Crystal; Space group; System; Theory; Calculated electronic band gap [eV]; experiment
BaPdSn; P213, #198; (001) facet, 7.1 Å film; DFT-PBEsol; 0.00; -
MnPt4Co4; I4/mmm, #139; -; DFT-HSE06; 0.00; -
CoPd4Al5; P4/mmm, #123; (110) facet, 4.2 Å film; PBEsol+DMFT; 0.00; -
HfSe2 (hafnium diselenide); R-3m, #166; -; HSE06+D3; 1.06; HfSe2 (phase not stated): band gap 1.13 eV (single crystal, 298 K, indirect, E perpendicular to c, optical transmission)
LaY2In3Se6; C2/m, #12; -; DFT-PBEsol; 0.54; -
HfPdSb; Pnma, #62; (010) facet, 4.4 Å film; BLYP; 0.00; -
BaIr8P4; I4/m, #87; -; DFT-HSE06; 0.00; -
AlSiCN; P3m1, #156; (11-20) facet, 6.2 Å film; MVS; 2.81; -
Si2SeS; C2, #5; -; HISS; 1.04; -
MnAg2Au6Cu2; C2/m, #12; -; HISS; 0.00; -
Mg2Zn2Al; P4/mbm, #127; (100) facet, 9.9 Å film; HSEsol; 0.00; -
Ag2PbTe3; Cm, #8; -; DFT-HSE06; 0.00; -